Computed values

Calculations on platinum on the titanium site in rutile titanium dioxide (P4₂/mnm, No. 136) (net spin moment: 1 μB for charge +1, 0 μB for charge 0) with r2SCAN + one-dimensional multiphonon theory with HSE06 coupling (remark: depends on the cell's size; the host also self-traps holes; such values missed their lab check badly, and real capture can be far faster) yield a hole-capture cross section of the 0 charge state at 300 K, direct multiphonon process of 2.4e-15 cm².